Formula, System, Theory, Remark, Result
amorphous In-Ga-Zn oxide (In:Ga:Zn = 4:1:1), "O atom (bonded to 3 In and 1 Zn; 3.77 Å from the defect) at an O vacancy (charge 0; the missing O was bonded to 2 In, 1 Ga and 1 Zn; nearest metals Ga at 1.3 Å, In at 2.0 Å, In at 2.4 Å, Zn at 2.5 Å and In at 3.5 Å)", r2SCAN meta-GGA, such values missed their lab check; a learned potential made the glass, ¹⁷O C_Q 3.05 MHz; asymmetry parameter of the nuclear quadrupole interaction 0.82
low-density amorphous structure of InGaZnO4 at 5.53 grams per cubic centimetre, "O atom (bonded to 2 In and 2 Ga; 3.30 Å from the defect) at interstitial H (charge -1; as H on metal; nearest metals In at 1.8 Å, In at 2.1 Å, Zn at 2.9 Å, In at 3.4 Å and In at 3.5 Å)", r2SCAN meta-GGA, such values missed their lab check; a learned potential made the glass; usually not the lowest form at this charge, ¹⁷O C_Q 2.71 MHz; asymmetry parameter of the nuclear quadrupole interaction 0.79
amorphous In-Zn-O with In:Zn = 1:1, "O atom (bonded to 2 In and 2 Zn; 2.56 Å from the defect) at an O vacancy holding two H (charge +2; as one H on metal and a hydroxyl; the missing O was bonded to 4 In; nearest metals In at 1.9 Å, In at 2.2 Å, In at 2.3 Å, In at 2.3 Å and Zn at 3.5 Å)", LAK on r2SCAN geometries, such values missed their lab check; a learned potential made the glass, ¹⁷O C_Q -2.05 MHz
amorphous 2:1:1 indium-gallium-zinc oxide, "O atom (neighbours Zn at 1.92 Å (which has 4 O), In at 2.03 Å (6 O), In at 2.13 Å (6 O); 3.4 Å from the defect) at an O vacancy (charge 0; the missing O was bonded to 2 In and 2 Zn; nearest metals In at 1.3 Å, In at 1.8 Å, Zn at 2.3 Å, Zn at 2.7 Å and Ga at 3.5 Å)", r2SCAN meta-GGA, such values missed their lab check; a learned potential made the glass; includes a lasting rearrangement of the glass, ¹⁷O C_Q 5.10 MHz; asymmetry parameter of the nuclear quadrupole interaction 0.54
amorphous 1:3:6 indium-gallium-zinc oxide, "O atom (bonded to 2 Ga and 1 Zn; to 1 In, 2 Ga and 1 Zn without the defect; 2.98 Å from the defect) at interstitial H (charge -1; as a hydroxyl; nearest metals Ga at 2.3 Å, Zn at 2.4 Å, Zn at 2.5 Å, Zn at 2.6 Å and Zn at 2.6 Å)", r2SCAN meta-GGA, "such values missed their lab check; a learned potential made the glass; metals trap two of the electrons, and in HSE06 such forms are almost never as stable as charge +1; includes a lasting rearrangement of the glass", ¹⁷O C_Q 3.17 MHz; asymmetry parameter of the nuclear quadrupole interaction 0.56
amorphous In-Ga-Zn oxide (In:Ga:Zn = 2:2:1), "O atom (bonded to 2 In, 1 Ga and 1 Zn at 1.94 to 2.24 Å) (the highest in coupling of 3 such), defect-free, quenched sample 1", r2SCAN meta-GGA, such values missed their lab check; a learned potential made the glass, ¹⁷O C_Q 2.75 MHz; asymmetry parameter of the nuclear quadrupole interaction 0.70
amorphous In-Ga-Zn oxide (In:Ga:Zn = 10:1:1), "O atom (bonded to 3 In; 4.00 Å from the defect) at an O vacancy holding one H (charge +1; as H on metal; the missing O was bonded to 2 In and 1 Ga; nearest metals Ga at 2.0 Å, In at 2.4 Å, In at 2.7 Å, In at 3.1 Å and In at 3.3 Å)", r2SCAN meta-GGA, such values missed their lab check; a learned potential made the glass, ¹⁷O C_Q 2.88 MHz; asymmetry parameter of the nuclear quadrupole interaction 0.89
amorphous 5:1:3 indium-gallium-zinc oxide, "O atom (bonded to 1 In, 1 Ga and 1 Zn at 1.83 to 2.15 Å), defect-free, quenched sample 3", LAK on r2SCAN geometries, such values missed their lab check; a learned potential made the glass, ¹⁷O C_Q 3.14 MHz
glassy Ga2O3, "O atom (bonded to 3 Ga at 1.86 to 1.97 Å), defect-free, quenched sample 2", r2SCAN meta-GGA, such values missed their lab check; a learned potential made the glass, ¹⁷O C_Q 6.09 MHz; asymmetry parameter of the nuclear quadrupole interaction 0.23
amorphous In-Zn-O with In:Zn = 2:1, "O atom (bonded to 3 In and 1 Zn; 2.97 Å from the defect) at an O vacancy (charge +2; the missing O was bonded to 3 In; nearest metals In at 2.2 Å, In at 2.4 Å, In at 2.6 Å, In at 3.2 Å and Zn at 3.3 Å)", LAK on r2SCAN geometries, such values missed their lab check; a learned potential made the glass, ¹⁷O C_Q -2.18 MHz
amorphous 1:1:2 indium-gallium-zinc oxide, "O atom (bonded to 2 In and 1 Zn; 3.10 Å from the defect) at an O vacancy holding one H (charge -1; as H on metal; the missing O was bonded to 1 Ga and 2 Zn; nearest metals Zn at 1.6 Å, Zn at 1.9 Å, Ga at 2.0 Å, Zn at 2.9 Å and Ga at 3.3 Å)", LAK on r2SCAN geometries, "such values missed their lab check; a learned potential made the glass; it may ionize in a larger cell; metals trap two of the electrons, and in HSE06 such forms are almost never as stable as charge +1", ¹⁷O C_Q 2.85 MHz
amorphous In-Ga-O with In:Ga = 3:1, "O atom (bonded to 4 In; 3.15 Å from the defect) at an O vacancy (charge +2; the missing O was bonded to 4 In and 1 Ga; nearest metals Ga at 2.2 Å, In at 2.2 Å, In at 2.4 Å, In at 2.5 Å and In at 2.6 Å)", LAK on r2SCAN geometries, such values missed their lab check; a learned potential made the glass; includes a lasting rearrangement of the glass, ¹⁷O C_Q 1.90 MHz
amorphous In-Ga-Zn oxide (In:Ga:Zn = 4:2:3), "O atom (bonded to 1 In, 1 Ga and 1 Zn; 2.92 Å from the defect) at an O vacancy (charge +2; the missing O was bonded to 2 In, 1 Ga and 1 Zn; nearest metals Ga at 2.0 Å, In at 2.1 Å, In at 2.5 Å, Zn at 2.6 Å and Zn at 3.2 Å)", r2SCAN meta-GGA, such values missed their lab check; a learned potential made the glass, ¹⁷O C_Q 4.64 MHz; asymmetry parameter of the nuclear quadrupole interaction 0.51
amorphous 1:2:1 indium-gallium-zinc oxide, "O atom (bonded to 1 In, 1 Ga and 2 Zn at 1.92 to 2.41 Å), defect-free, quenched sample 4", r2SCAN meta-GGA, such values missed their lab check; a learned potential made the glass, ¹⁷O C_Q 2.02 MHz; asymmetry parameter of the nuclear quadrupole interaction 0.64
amorphous 1:3:2 indium-gallium-zinc oxide, "O atom (bonded to 1 In, 1 Ga and 1 Zn; 3.69 Å from the defect) at interstitial H (charge -1; as a hydroxyl; nearest metals Zn at 2.2 Å, Ga at 2.5 Å, Ga at 2.7 Å, In at 2.8 Å and Ga at 3.0 Å)", LAK on r2SCAN geometries, "such values missed their lab check; a learned potential made the glass; it may ionize in a larger cell; metals trap two of the electrons, and in HSE06 such forms are almost never as stable as charge +1; includes a lasting rearrangement of the glass", ¹⁷O C_Q 2.31 MHz
amorphous In-Zn-O with In:Zn = 1:3, "O atom (of a hydroxyl; neighbours Zn at 2.09 Å (which has 4 O), Zn at 2.13 Å (5 O), In at 2.19 Å (6 O); H at 0.976 Å; 0.98 Å from the defect) at interstitial H (charge -1; as a hydroxyl; nearest metals Zn at 2.3 Å, Zn at 2.5 Å, Zn at 2.6 Å, In at 2.7 Å and Zn at 3.0 Å)", HSE06 on r2SCAN geometries, "such values missed their lab check; a learned potential made the glass; it may ionize in a larger cell; metals trap two of the electrons, and in HSE06 such forms are almost never as stable as charge +1", ¹⁷O C_Q -5.14 MHz; asymmetry parameter of the nuclear quadrupole interaction 0.33
amorphous 3:1:2 indium-gallium-zinc oxide, "O atom (bonded to 2 In and 1 Zn; 3.30 Å from the defect) at an O vacancy holding one H (charge -1; as H on metal; the missing O was bonded to 1 In, 1 Ga and 2 Zn; nearest metals Zn at 1.9 Å, Ga at 1.9 Å, Zn at 2.4 Å, In at 3.2 Å and Ga at 3.4 Å)", r2SCAN meta-GGA, "such values missed their lab check; a learned potential made the glass; it may ionize in a larger cell; metals trap two of the electrons, and in HSE06 such forms are almost never as stable as charge +1", ¹⁷O C_Q 4.78 MHz; asymmetry parameter of the nuclear quadrupole interaction 0.29
amorphous 3:2:1 indium-gallium-zinc oxide, "O atom (bonded to 1 In, 1 Ga and 1 Zn at 1.81 to 2.38 Å), defect-free, quenched sample 2", r2SCAN meta-GGA, such values missed their lab check; a learned potential made the glass, ¹⁷O C_Q -3.65 MHz; asymmetry parameter of the nuclear quadrupole interaction 0.79
amorphous In-Zn oxide (In:Zn = 5:1), "O atom (bonded to 3 In at 2.03 to 2.14 Å), defect-free, quenched sample 2", r2SCAN with semicore states, such values missed their lab check; a learned potential made the glass, ¹⁷O C_Q 5.22 MHz
amorphous In-Ga-Zn oxide (In:Ga:Zn = 2:3:1), "O atom (bonded to 2 In and 2 Ga; 3.50 Å from the defect) at interstitial H (charge -1; as a hydroxyl; nearest metals Ga at 2.5 Å, Ga at 2.6 Å, Ga at 2.6 Å, In at 2.9 Å and In at 2.9 Å)", r2SCAN meta-GGA, "such values missed their lab check; a learned potential made the glass; it may ionize in a larger cell; metals trap two of the electrons, and in HSE06 such forms are almost never as stable as charge +1", ¹⁷O C_Q -2.66 MHz; asymmetry parameter of the nuclear quadrupole interaction 0.61
amorphous Ga-Zn-O with Ga:Zn = 1:1, "O atom (bonded to 2 Ga and 1 Zn; 2.71 Å from the defect) at interstitial H (charge +1; as a hydroxyl; nearest metals Zn at 2.3 Å, Zn at 2.4 Å, Zn at 2.5 Å, Zn at 2.8 Å and Zn at 3.2 Å)", HSE06 on r2SCAN geometries, such values missed their lab check; a learned potential made the glass, ¹⁷O C_Q 5.53 MHz
amorphous 3:1:1 indium-gallium-zinc oxide, "O atom (bonded to 1 In, 1 Ga and 2 Zn; 2.99 Å from the defect) at an O vacancy holding two H (charge 0; as two H on metals; the missing O was bonded to 3 In; nearest metals In at 2.0 Å, In at 2.2 Å, In at 2.5 Å, Zn at 2.6 Å and In at 3.6 Å)", r2SCAN meta-GGA, such values missed their lab check; a learned potential made the glass, ¹⁷O C_Q -3.28 MHz; asymmetry parameter of the nuclear quadrupole interaction 0.41
amorphous In-Ga-O with In:Ga = 1:5, "O atom (bonded to 1 In and 2 Ga; 3.12 Å from the defect) at interstitial H (charge -1; as a hydroxyl; nearest metals Ga at 2.5 Å, Ga at 2.5 Å, Ga at 2.7 Å, Ga at 3.0 Å and Ga at 3.1 Å)", HSE06 on r2SCAN geometries, "such values missed their lab check; a learned potential made the glass; metals trap two of the electrons, and in HSE06 such forms are almost never as stable as charge +1; includes a lasting rearrangement of the glass; the sign means little, as η is near 1", ¹⁷O C_Q 5.30 MHz
amorphous In-Zn-O with In:Zn = 1:2, "O atom (bonded to 1 In and 3 Zn at 1.95 to 2.22 Å), defect-free, quenched sample 1", HSE06 on r2SCAN geometries, such values missed their lab check; a learned potential made the glass, ¹⁷O C_Q 2.20 MHz